Calculated properties

RPBE//rev-vdW-DF2 gives the reaction HCOOH* → HCO* + OH* on Ir(211) precovered with 1.6 (Cp) per nm² (1.82 nm² of surface per periodic cell) (remark: any barrier to entering the layer is left out) an E_TS relative to the gas-phase reactant of 0.31 eV.

optB88-vdW//rev-vdW-DF2 predicts that H2O* dissociation to OH* and H* on the PhEt-covered Mo(321) surface (1.2 PhEt/nm²) (1.67 nm² cell, PhEt: ethylbenzene) (remark: the same calculation in rev-vdW-DF2 missed its lab check on clean surfaces' barriers; any barrier to entering the layer is left out) has an E_TS relative to the gas-phase reactant of -0.41 eV.

rev-vdW-DF2 gives the reaction Ru(tmm)(CO)3* → Ru(CH2C(CH)CH2)(CO)3* + H* on Ru(10-15) precovered with 2.4 tmm per nm² (1.69 nm² cell, tmm: trimethylenemethane) (remark: this method missed its lab check on clean surfaces' barriers; the barrier may be far too high, as the path may not begin at the reactant's lowest pose) an E_TS relative to the gas-phase reactant of -2.48 eV and a TS energy shift, covered minus clean surface, gas-referenced of 1.58 eV.

r2SCAN+rVV10//rev-vdW-DF2 predicts that the reaction Ni(tmeda)Cl2* → NiCl2* + tmeda* on Al/Ni-terminated NiAl(110) precovered with 6.1 Cl per nm² (1.64 nm² cell, tmeda: tetramethylethylenediamine) (remark: the same calculation in rev-vdW-DF2 missed its lab check on clean surfaces' barriers; the barrier may be too high, as the path starts above the reactants' lowest state; the search may have missed a lower arrangement of the layer; the path may rise further; any barrier to entering the layer is left out; only an estimate, as no saddle converged; may be bound too weakly, as this method favours another spin) has an E_TS relative to the gas-phase reactant of -0.96 eV.

rev-vdW-DF2 gives the formation of 2 O* from O2* on Rh(211) carrying 1.7 EtCp groups/nm² (1.78 nm² of surface per periodic cell) (remark: this method missed its lab check on clean surfaces' barriers; any barrier to entering the layer is left out) an E_TS relative to the gas-phase reactant of -2.18 eV.

RPBE//rev-vdW-DF2 gives SiH2Cl2(ads) → SiH2Cl(ads) + Cl(ads) on C54 TiSi2(111) (Si termination, CH3CH(CH3)O precoverage 4.4 nm⁻²) (1.36 nm² of surface per periodic cell) (remark: the layer has a lower arrangement that the search missed; the surface itself rearranges; counts from the reactant's rearranged layer; the top may be too high, as its layer is in a higher form than the reactant's; the search may have missed a lower arrangement of the layer; getting through the layer probably has a higher barrier) an E_TS relative to the gas-phase reactant of 2.46 eV.

optB88-vdW//rev-vdW-DF2 gives SiH3Cl(ads) → SiH2Cl(ads) + H(ads) on Si-terminated tetragonal MoSi2(112), CO-precovered at 9.7 nm⁻² (1.24 nm² of surface per periodic cell) (remark: the same calculation in rev-vdW-DF2 missed its lab check on clean surfaces' barriers; the layer has a lower arrangement that the search missed; the surface itself rearranges; counts from the reactant's rearranged layer; the top may be too high, as its layer is in a higher form than the reactant's; may include a further rebuilding of the surface; the top lies below the separated reactants or products) an E_TS relative to the gas-phase reactant of 0.94 eV and a TS energy shift, covered minus clean surface, gas-referenced of 0.93 eV.

rev-vdW-DF2 gives the reaction Ru(tmm)(CO)3* → Ru(tmm)(CO)2* + CO* on Al-terminated RuAl(100) precovered with 14.9 Al per nm² (1.61 nm² cell, tmm: trimethylenemethane) (remark: this method missed its lab check on clean surfaces' barriers; the saddle has no imaginary mode on a rigid slab; the surface itself rearranges; the layer is metastable) an E_TS relative to the gas-phase reactant of -2.18 eV.